With r2SCAN meta-GGA, we obtain for Nb$_2$Be$_3$Al (space group R$\bar{3}$m) a net moment of 0.0 μB/atom.
With r²SCAN+rVV10, we obtain for TlLaHf$_2$S$_6$ (space group Pmn2$_1$) a net moment of 0.0 μB/atom.